Hg3Zn2S5 [Cm], neutral S vacancy (site 4 of 5), 30-atom cell
functional: HSE12s
calculated widest band gap in the vicinity of the Fermi level: 1.365 eV
calculated HOMO-LUMO gap: 1.365 eV

RbNaZnS2 [C2/c], (100) surface, 10.1 Å film
functional: DFT (LDA)
ionisation energy: 4.90 eV

trigonal Co$_7$Ni$_2$Cu [P3m1], manganese dopant on a cobalt site (site 5 of 7), 14.3% Mn
functional: DFT-r2SCAN
electronic DOS in a window of about ±0.4 eV centered on the Fermi energy: 0.756 states/eV per atom
spin polarization around the Fermi energy: -50.89 %
cell spin magnetic moment: 15.1 μ_B
largest single-site spin moment (m$_{max}$): 3.125 μ_B

orthorhombic Sr$_4$MoVO$_8$ [Cmmm], neutral native strontium interstitial, 28-atom cell, from the pure elements
functional: DFT-HSE06
remark: doubtful: it includes the strain energy of another functional's geometry
formation energy: 3.00 eV

In3Bi3SeS7 [Cm]
functional: DFT-PBEsol
electronic DOS in a window of about ±0.4 eV centered on the Fermi energy: 0.237 states/eV per atom
energy of mixing ΔE$_{mix}$ (reference states: In$_3$Bi$_3$Se$_8$ and In$_3$Bi$_3$S$_8$, both in space group R$\bar{3}$m): 1.746 meV atom⁻¹

tetragonal Zr$_5$Te$_4$ [I4/m], ruthenium dopant on a zirconium site (12-fold site), 1 in 15
functional: MACE-MPA-0 (machine-learned potential)
ΔE$_{sub}$: 1.45 eV

BaRuP [P4/nmm], (101) surface, 14.9 Å film
functional: DFT-r2SCAN
vacuum work function: 3.15 eV

monoclinic Ag$_4$Au$_4$Ga$_2$Sb [C2/m]
functional: DFT-r2SCAN
remark: doubtful: the cell and its end members may not have kept one structure
energy of mixing ΔE$_{mix}$ (reference states: Au$_8$Ga$_2$Sb and Ag$_8$Ga$_2$Sb, both in space group C2/m): -35.93 meV atom⁻¹